Within PBEsol, a sheet of PbSnSeS (remark: doubtful) is found to have an ionization potential of 3.96 eV.
The (110) surface plane of B1 lithium hydride (slab thickness = 7.0 Å) was studied in HSE03, where its theoretical band gap Eg equals 3.68 eV.